At the vdW-DF-cx level, rhombohedral I9Rb3Rh2 [R-3c, rhombohedral] shows a calculated band gap of 1.1 eV. At the r2SCAN+rVV10 level, monoclinic Bi4Cl3NbO7 [Pc, monoclinic] shows a calculated smallest valence-to-conduction band separation at the same k-point of 1.71 eV and a calculated band gap including spin-orbit coupling of 1.33 eV. At the r2SCAN+rVV10 level, tetragonal BeCdTe4Zn2 [I-42m, tetragonal] shows a density ρ of 5.65 g/cm³, a ΔE vs. competing phases of 9 meV atom⁻¹ and a crystal binding energy relative to isolated atoms of 2.81 eV atom⁻¹. According to DD-r2SCANH with spin-orbit coupling, trigonal O4Se3 [P3121, trigonal] has a DD-r²SCANH E_g(min. direct) − E_g(fundamental) of 0.08 eV.